α-cristobalite SiO2(101) with 4.9 single silanols per nm², band of the Si-O stretch of OH bonded to Hf and Si (one mode per cell) at the reacting site before the step O-HfCl3* + MeOH → O-HfCl2(OMe)* + HCl (earlier: HfCl4 binds at O-H and loses Cl as HCl), 1.6 nm² cell by DFT-PBEsol (remark: not checked against measurements; less sure, as it couples to atoms that were held; rough, from few k-points) → IR intensity per cell summed over both in-plane directions 280 km/mol